Calculated properties

At the r2SCAN+rVV10 level, a surface Hf atom (bonded to 4 O, and to 2 Cl of the adsorbate; 0.5 Å below the adsorbate-free surface's top heavy atom) beside intact adsorbed Cl2 on clean m-HfO₂(001) (at a coverage of 0.95/nm²) (remark: the surface is metastable, as it has a lower form; partly dissociated, with a bond stretched by over 18%; at best metastable, as a reacted form is lower; a bond of the surface opens) shows a shortest bond length Hf-O of 1.99 Å, a longest bond length Hf-O of 2.11 Å, a shortest bond length Hf-Cl (to the adsorbate) of 2.58 Å and a longest bond length Hf-Cl (to the adsorbate) of 2.92 Å.